DFT results

We ran HSE on platinum monosulfide (PtS) [P6$_{3}$mc] (remark: doubtful: it includes the strain energy of another functional's geometry) and found that its E − E(P42/mmc) is 669.9 meV atom⁻¹.

We ran mBEEF on Ni$_{3}$CuAl$_{2}$ [P3m1] and found that its E$_{f}$ is -0.21 eV/atom.

When MgVN$_{2}$ [R$\bar{3}$m] (nonmagnetic calculation) is calculated with r²SCAN, the V/N is 9.1 Å³ per atom.

We ran HSE12s on TiOsFeAl [F$\bar{4}$3m] (+1.2% biaxial strain parallel to (001)) and found that its theoretical band gap is 0.00 eV.

When dicopper oxide (Cu$_{2}$O) [Fd$\bar{3}$m] is calculated with HSE, the theoretical E$_{g}$^dir is 2.606 eV. Experiment gives Cu2O (Pn-3m) a band gap of 2.2 eV (0 K).

When CaV$_{7}$O$_{12}$ [Im$\bar{3}$] is calculated with r²SCAN, the theoretical band gap is 0.00 eV.

When Ni5S [C2/m] is calculated with HSE (remark: doubtful: a missing or small moment may come from starting with too little spin, or none), the electronic density of states near the Fermi level (within about 0.2 eV) is 0.506 states/eV per atom.

When Sc$_{3}$CoGa$_{3}$Ge$_{2}$ [P$\bar{6}$2m] is calculated with r²SCAN, the electronic density of states near the Fermi level (within about 0.2 eV) is 0.284 states/eV per atom, the Hill-averaged shear modulus G$_{H}$ is 76.34 GPa, the polycrystalline Young's modulus (Hill) is 184.9 GPa, the C11 is 189.2 GPa, the C12 is 58.83 GPa and the C13 is 64.57 GPa.